Simulation summary

Q: What does PET-OMat-S (machine-learned potential) give for orthorhombic intermetallic PdPt6Ni5 [Immm] (remark: without LO-TO splitting)?
A: The highest zone-center phonon is 236 cm-1.

Q: What does MS-PBEl give for triclinic silver bismuth gallium selenide (Ag2BiGaSe4) [P1] (P1 configuration) (remark: doubtful: it includes the strain energy of another functional's geometry)?
A: The energy relative to the C2/m order is -1.455 meV/atom.